Calculated properties

At the DFT (PBEsol) level, diffusion of the interstitial H along the Σ11 (113)[1-10] symmetric tilt grain boundary in fluorite CoSi2 (remark: not checked against measurements) shows a defect segregation energy, E_seg, from the CoSi2 bulk to the boundary (negative for attraction) of -0.45 eV.